formula	space group	case	functional	remark	result
V2PtSi2 (100)	P4/mbm	9.3 Å film	DFT-HSE06	-	vacuum work function 4.1 eV
Pd3Al	I4/mcm	-	DFT-r2SCAN	-	cell volume per atom 15 Å3/atom
La2Zr2GeO9	C2/m	S substituting for O (site 7 of 7), 1 in 18	DFT-HSE06	-	calculated largest spacing between adjacent energy levels near the Fermi level 4.933 eV; calculated electronic gap between occupied and empty levels 4.933 eV
Zr2Ti3Al	P-62c	neutral Ti_i center, 36-atom cell	SCAN+rVV10	-	mean density of states in a window of roughly ±0.4 eV centred on EF 1.052 states/eV per atom
In8N3As5	Pmm2	neutral V_In center (site 2 of 5), 32-atom cell, from the pure elements	PET-OMat-S (machine-learned potential)	-	E_f 3.2 eV
PdNiZnIn (110)	F-43m	8.7 Å film	DFT-HSE06	-	mean density of states in a window of roughly ±0.2 eV centred on EF 0.373 states/eV per atom
GaAl5P5As	Pm	-	DFT-r2SCAN	-	cell parameter a 6.743 Å; lattice parameter b 3.896 Å; unit cell dimension c 9.541 Å
Zr4NbCN4	Cm	-	DFT-HSE06	-	mean density of states in a window of roughly ±0.4 eV centred on EF 0.305 states/eV per atom
Ba2Ag3ZnAl4	P-4m2	-	DFT-PBEsol	-	mean density of states in a window of roughly ±0.4 eV centred on EF 0.605 states/eV per atom
K2PbSn2Se4 (010)	C2/m	8.3 Å film	DFT-HSE06	-	surface formation energy 0.2 J/m²
In3Bi3Se8	R-3m	-	DFT-r2SCAN	-	mean density of states in a window of roughly ±0.4 eV centred on EF 0.234 states/eV per atom
CrNi6Sb	P4/mmm	neutral V_Cr center, 32-atom cell, from the pure elements	DFT-PBEsol	-	E_f 1.4 eV
Ir7In	Fm-3m	neutral Ir_In center, 32-atom cell	LAK	-	mean density of states in a window of roughly ±0.4 eV centred on EF 0.765 states/eV per atom
Hg2Zn5S6Te	R3m	Br_S center (site 2 of 6), 1 in 18	DFT-HSE06	doubtful: it includes the strain energy of another functional's geometry	substitution energy 0.6 eV
Sn5Ge2Si5	P3m1	neutral Ge_Sn center (site 4 of 5), 36-atom cell, from the pure elements	DFT-r2SCAN	-	E_f -0.1 eV
Ta10Ga6C	P-31m	-	DFT-r2SCAN	-	cell parameter a 7.685 Å; unit cell dimension c 5.253 Å
W13Cr3	Amm2	Ti_W center (site 2 of 7), 1 in 26	HSEsol	-	mean density of states in a window of roughly ±0.4 eV centred on EF 0.335 states/eV per atom
SrRu2O6 (10-11)	P-31m	13.5 Å film	DFT-r2SCAN	-	vacuum work function 5.0 eV
Ca6GeO8	Fm-3m	neutral Ca vacancy, 30-atom cell	DFT-HSE06	-	calculated largest spacing between adjacent energy levels near the Fermi level 3.025 eV; calculated electronic gap between occupied and empty levels 0.421 eV; net μ_spin per cell 2 μ_B; highest spin moment of any atom 0.605 μ_B
V4SbSe8	F-43m	-	DFT-HSE06	doubtful: it includes the strain energy of another functional's geometry	ΔHf -0.9 eV per atom
TaMo2W6	Imm2	-	SevenNet-0 (machine-learned potential)	-	cell volume per atom 16 Å3/atom
Hf2GaN (10-10)	P63/mmc	5.5 Å film	DFT-r2SCAN	-	surface formation energy 2.1 J/m²
Hg2Zn3Te5 (010)	Cm	4.4 Å film	DFT-PBEsol	-	IP 5.2 eV
YCo3Ga2	P6/mmm	neutral Y vacancy (18-fold site), 36-atom cell, from the pure elements	DFT-PBEsol	-	E_f 4.8 eV
Mn3PtS8	R-3m	sheet, 1 layer	DFT-HSE06	-	calculated VBM–CBM gap 0.9 eV
La2Pt4SnSi3	C222	Ge_Si center (5-fold site), 1 in 9	DFT-HSE06	-	mean density of states in a window of roughly ±0.4 eV centred on EF 0.373 states/eV per atom
InGa2AlP2N2	P2	-	WC	doubtful: it includes the strain energy of another functional's geometry	ΔHf -0.3 eV per atom
MoPt2 (100)	Immm	6.9 Å film	PET-MAD-S 1.6 (machine-learned potential)	-	surface formation energy 2.8 J/m²
MgTiAu4 (010)	Cmmm	8.6 Å film	DFT-PBEsol	-	vacuum work function 5.1 eV
Ba3Au3In6SiGe2	Fmm2	-	DFT-PBEsol	-	cell volume per atom 25 Å3/atom
SnPt7Al4	Cm	middle pair	DFT-HSE06	-	mean density of states in a window of roughly ±0.4 eV centred on EF 0.248 states/eV per atom
La2Sb (101)	P4/nmm	16.4 Å film	mBEEF	-	vacuum work function 2.5 eV